First-principles data

LAK on r²SCAN geometries run on indium gallium oxide (amorphous, 1 In per 2 Ga), 48 Ga atoms, sample 4, generated by quenching, no defect introduced (remark: such values missed their lab check; a learned potential made the glass) finished: overall mean magnitude of the ⁷¹Ga NMR quadrupolar coupling C_Q = 16.9 MHz, mean absolute ⁷¹Ga quadrupolar coupling constant C_Q over the 26 sites coordinated by 4 O atoms = 18.5 MHz, mean absolute ⁷¹Ga quadrupolar coupling constant C_Q over the 19 sites coordinated by 5 O atoms = 15.8 MHz, mean absolute ⁷¹Ga quadrupolar coupling constant C_Q over the 3 sites coordinated by 6 O atoms = 9.5 MHz
LAK on r²SCAN geometries run on amorphous oxide with a metal composition of In:Ga:Zn = 5:1:3, 8 Ga atoms, sample 5, generated by quenching, no defect introduced (remark: such values missed their lab check; a learned potential made the glass) finished: overall mean magnitude of the ⁷¹Ga NMR quadrupolar coupling C_Q = 11.2 MHz, mean absolute ⁷¹Ga quadrupolar coupling constant C_Q over the 7 sites coordinated by 4 O atoms = 11.2 MHz